{"compound": "Si(100)-(2×1), with one F on each dimer atom", "system": "one impact of a neutral 50 eV Ar atom, incident along the normal, on a line that passes 1.28 Å from F 1.5 Å above the top and 1.26 Å from Si at the top, slab at 0 K", "method": "RPBE on r2SCAN geometries", "remark": "not checked against measurements; not converged with the k-mesh; one trajectory, not a mean", "permanent energy change of the relaxed substrate and any sputtered or scattered species at rest, referenced to the unbombarded substrate and free projectile [eV]": 9.53}